First-principles data

[DD-PBE0 on HSE06 geometries] diamond cubic silicon, Zn_i defect, charge +1, spin 1/2, about Td symmetry, nucleus: Si with 4 Si at 2.35 to 2.36 Å, 9.73 Å from the atom with the most spin, mean of 12 alike (remark: probably depends on the cell's size): net spin on the atom (in its Voronoi cell) = 0.004 electrons